First-principles data

Calculations on Zn substituting for Ni in CaYNi2As2 (P63/mmc) (1 in 12) with PBEsol yield a N(E) within ~0.4 eV of E<sub>F</sub> of 0.505 states/eV per atom.
With HSE06, we obtain for V<sub>2</sub>TiO<sub>5</sub> (001) (Cmcm, orthorhombic) (4.9 Å film) a calculated bandgap energy of 2.18 eV.
With LDA, we obtain for a neutral In-on-Fe antisite in NbFe2In (Fm-3m) (32-atom cell) a N(E) within ~0.4 eV of E<sub>F</sub> of 0.689 states/eV per atom, a spin polarization around the Fermi energy of 7.00 %, a total magnetic moment per cell of 1.084 μ_B and a largest local magnetic moment (spin contribution) of 0.690 μ_B.
Calculations on the (10-10) surface of Sc3RuAl3Sn2 (P-62m) (6.0 Å film) with vdW-DF-cx yield a N(E) within ~0.2 eV of E<sub>F</sub> of 0.790 states/eV per atom.
Calculations on the Cu<sub>Cd</sub> defect (site 1 of 6) in Cd<sub>8</sub>S<sub>5</sub>SeTe<sub>2</sub> (Pmm2, orthorhombic) (1 in 16) with PBEsol yield a substitution energy of 1.09 eV.
With BEEF-vdW, we obtain for Y<sub>5</sub>PtTe<sub>4</sub> (110) (I4/mmm, tetragonal) (11.9 Å film) a work function Φ of 3.38 eV.
With MACE-MPA-0 (machine-learned potential), we obtain for the Ta<sub>Hf</sub> defect (6-fold site) in Ti2Ni-type Hf<sub>2</sub>Rh (1 in 16) a substitution energy of 0.51 eV.
Calculations on MnFe<sub>4</sub>PtNi<sub>4</sub> (110) (P4mm, tetragonal) (3.6 Å film) with HSE06 yield a calculated bandgap energy of 0.00 eV.
With r2SCAN, we obtain for Fe<sub>8</sub>Si (100) (I4/mmm, tetragonal) (10.9 Å film) (remark: doubtful: it includes the strain energy of another functional's geometry) a surface energy of 1.69 J m⁻².
With r2SCAN+SOC, we obtain for NbGa (110) (I4<sub>1</sub>/amd, tetragonal) (7.7 Å film) a N(E) within ~0.2 eV of E<sub>F</sub> of 0.514 states/eV per atom.
With DD-r2SCANH, we obtain for the Rh<sub>Cd</sub> defect in Cu<sub>2</sub>CdSiS<sub>4</sub> (Pmn2<sub>1</sub>, orthorhombic) (1 in 4) a calculated gap between the highest occupied and lowest unoccupied levels of 0.909 eV, a total magnetic moment per cell of 1 μ_B and a largest local magnetic moment (spin contribution) of 0.744 μ_B.
With HSE06, we obtain for the (110) surface of rutile VO2 (P42/mnm) (6.4 Å film) a VBM depth below vacuum of 7.13 eV.
With r2SCAN+SOC, we obtain for Hf<sub>3</sub>Ta<sub>4</sub>C<sub>7</sub> (C2/m, monoclinic) a N(E) within ~0.4 eV of E<sub>F</sub> of 0.228 states/eV per atom.
With PET-OMat-S (machine-learned potential), we obtain for Pb<sub>5</sub>Se<sub>4</sub>Te (I4/mmm, tetragonal) (remark: without LO-TO splitting) a maximum zone-center phonon frequency (no LO-TO splitting) of 133 1/cm.
Calculations on Li<sub>2</sub>IrSi<sub>3</sub> (P6<sub>3</sub>/mmc, hexagonal) with PBEsol yield a bulk modulus B<sub>0</sub> of 121 GPa.
Calculations on Zr<sub>2</sub>Te (C2/m, monoclinic) with r2SCAN+D3(BJ) yield a N(E) within ~0.4 eV of E<sub>F</sub> of 0.739 states/eV per atom.
With HSE06, we obtain for Sc<sub>2</sub>ZrAl<sub>6</sub> (10-10) (P6/mmm, hexagonal) (6.6 Å film) a N(E) within ~0.2 eV of E<sub>F</sub> of 0.367 states/eV per atom.
With r2SCANh, we obtain for Al<sub>2</sub>Te<sub>5</sub> (Cmc2<sub>1</sub>, orthorhombic) a calculated bandgap energy of 1.71 eV.
Calculations on the (11-20) surface of BaLaPd2Sb2 (P-3m1) (9.1 Å film) with WC yield a work function Φ of 3.14 eV.
With PBEsol, we obtain for W substituting for Ge in rutile GeO2 (P42/mnm) (1 in 16) (remark: doubtful) a substitution energy of 0.51 eV.
With MACE-MPA-0+D3(BJ) (machine-learned potential), we obtain for the (110) surface plane of potassium peroxide (KO) (Cmce, orthorhombic) (4.8 Å film) a surface energy of 0.44 J m⁻².
With r2SCAN, we obtain for CuClI (100) (P-1, triclinic) (12.0 Å film) a calculated bandgap energy of 0.00 eV.
With LDA, we obtain for the (0001) surface of NiSe (P63/m) (3.7 Å film) (remark: doubtful: it includes the strain energy of another functional's geometry) a surface energy of 0.59 J m⁻².
With r2SCAN, we obtain for a sheet of Sn<sub>3</sub>Ge<sub>2</sub>Se<sub>10</sub> (C2/m, monoclinic) (2 layers) a VBM depth below vacuum of 6.11 eV.
Calculations on a neutral Zn vacancy (site 3 of 3) in CdZn5O6 (C2/m) (24-atom cell) with PBEsol (remark: doubtful: the moment doesn't fit the electron count, so bands are partly filled on this k-mesh) yield a calculated largest gap near E<sub>F</sub> of 0.755 eV and a calculated gap between the highest occupied and lowest unoccupied levels of 0.000 eV.
With r2SCAN, we obtain for BeHfSi (11-20) (P6<sub>3</sub>/mmc, hexagonal) (9.2 Å film) a surface energy of 2.43 J m⁻².
Calculations on a sheet of AsP (P3m1, trigonal) (1 layer) with HSE06+BSE yield an exciton binding energy (lowest direct state) of 0.674 eV and a lowest bright exciton energy of 2.149 eV.
Calculations on the Sn<sub>Co</sub> defect in fluorite-type cobalt disilicide (Fm-3m, cubic) (1 in 8) with r2SCAN yield a substitution energy of 4.14 eV.
Calculations on Ti<sub>5</sub>PtZn<sub>2</sub> (100) (I4/mmm, tetragonal) (9.5 Å film) with PBEsol yield an average nearest-neighbor distance of 2.663 angstrom, a height difference between the highest and lowest nuclei in the film of 7.763 angstrom and a shortest interatomic distance of 2.531 angstrom.
Calculations on the (001) surface plane of zinc oxide (ZnO) (Pnma, orthorhombic) (7.8 Å film) with HSE06 yield a calculated bandgap energy of 3.03 eV. Measurements on bulk ZnO (wurtzite, P63mc) find a band gap of 3.37 eV.
With r2SCAN, we obtain for ZrNiSi<sub>2</sub> (Cmcm, orthorhombic) a N(E) within ~0.2 eV of E<sub>F</sub> of 0.200 states/eV per atom.
Calculations on the V<sub>Mg</sub><sup>0</sup> defect (8-fold site) in Ba<sub>3</sub>SrMg<sub>4</sub> (P4/mmm, tetragonal) (32-atom cell) with HSE06 yield a N(E) within ~0.4 eV of E<sub>F</sub> of 0.858 states/eV per atom.